DFT results

Within r2SCAN + SOC, monoclinic rubidium barium tantalum oxide RbBaTaO₄ (space group P2₁/m) is found to have a hole-band spin splitting of 0.00 meV, a valence-band linear Rashba/Dresselhaus spin-splitting coefficient of 0.00 eV Å, a CB spin splitting of 0.00 meV and a coefficient α of the linear-in-k spin splitting in the conduction band of 0.00 eV Å.
triclinic indium selenide InSe₃ (space group P1) was studied in r2SCAN + SOC, where its hole-band spin splitting equals 11 meV, its valence-band linear Rashba/Dresselhaus spin-splitting coefficient equals 0.13 eV Å and its CB spin splitting equals 34 meV.
triclinic C₁₅H₁₆O₂S (space group P1̄) was studied in r2SCAN + SOC, where its hole-band spin splitting equals 0.00 meV, its valence-band linear Rashba/Dresselhaus spin-splitting coefficient equals 0.00 eV Å, its CB spin splitting equals 0.00 meV and its coefficient α of the linear-in-k spin splitting in the conduction band equals 0.00 eV Å.
C2H2N8O3Pb (space group C2/c) was studied in r2SCAN + SOC, where its hole-band spin splitting equals 0.00 meV, its valence-band linear Rashba/Dresselhaus spin-splitting coefficient equals 0.00 eV Å, its CB spin splitting equals 0.00 meV and its coefficient α of the linear-in-k spin splitting in the conduction band equals 0.00 eV Å.
monoclinic Rb₆Br₅F (space group C2/m) was studied in r2SCAN + SOC, where its hole-band spin splitting equals 0.00 meV, its valence-band linear Rashba/Dresselhaus spin-splitting coefficient equals 0.00 eV Å, its CB spin splitting equals 0.00 meV and its coefficient α of the linear-in-k spin splitting in the conduction band equals 0.00 eV Å.
Within r2SCAN + SOC, YInWO6 (space group P42nm) is found to have a hole-band spin splitting of 0.00 meV and a CB spin splitting of 150 meV.
Li2BeI4 (space group I-42m) was studied in r2SCAN + SOC, where its hole-band spin splitting equals 0.00 meV, its valence-band linear Rashba/Dresselhaus spin-splitting coefficient equals 0.11 eV Å and its CB spin splitting equals 0.00 meV.
orthorhombic barium indium antimonide Ba₅In₄Sb₆ (space group Pmmn) was studied in r2SCAN + SOC, where its hole-band spin splitting equals 0.00 meV, its valence-band linear Rashba/Dresselhaus spin-splitting coefficient equals 0.00 eV Å, its CB spin splitting equals 0.00 meV and its coefficient α of the linear-in-k spin splitting in the conduction band equals 0.00 eV Å.